DFT results

LiNbO<sub>2</sub> in P6<sub>3</sub>/mmc, no. 194, +1% uniaxial strain along [11-20] / GGA-PBEsol / energy relative to the unstrained cell: 1.064 meV/atom / uniaxial stress, positive in tension: 3.988 GPa
antiperovskite Sc<sub>3</sub>TlC / GGA-PBEsol / calculated band gap: 0.00 eV
TaZr<sub>3</sub>CN<sub>3</sub> in Pmm2, no. 25 / GGA-PBEsol / volume: 11.6 Å³ per atom
AlInTeS<sub>5</sub> in P1, no. 1, on the lattice of InGaTeS5 / PET-MAD-S 1.6 (machine-learned potential) / lowest optical phonon at the zone centre (negative if imaginary): 53.26 cm⁻¹
KTlPb2Cl6 in R3, +2% biaxial strain in the (10-10) plane / GGA-PBEsol (remark: without LO-TO splitting) / highest zone-center phonon: 231 cm⁻¹
zircon ScVO<sub>4</sub> / LAK (remark: doubtful: it includes the strain energy of another functional's geometry) / formation energy: -3.20 eV per atom
La<sub>2</sub>AgSi in Pmmm, no. 47 / r²SCAN / lattice constant a: 3.549 Å / lattice constant b: 3.964 Å / lattice constant c: 7.540 Å / density: 6.478 g/cm³ / mean distance to the nearest neighbour: 3.221 Å
Cu<sub>2</sub>CoSiSe<sub>4</sub> in I-42m, no. 121 / PBEsol+DMFT / largest lasting moment of a d shell in the paramagnet: 2.784 μB / largest instantaneous moment of a d shell: 2.840 μB
Ti<sub>3</sub>Ir<sub>2</sub>PdAl<sub>3</sub> in P-62m, no. 189 / SevenNet-l3i5 (machine-learned potential) / volume: 15.3 Å³ per atom
Ca2CoPtN in P4/mmm / PET-OMat-S (machine-learned potential) (remark: without LO-TO splitting) / highest zone-center phonon: 885 cm⁻¹
AgCuIn<sub>2</sub>Te<sub>4</sub> in I-42m, no. 121 / B3LYP / volume: 34.2 Å³ per atom
BaSrNiGa in R3m, no. 160, at 2 GPa / HSE / lowest optical phonon at the zone centre (negative if imaginary): 50.36 cm⁻¹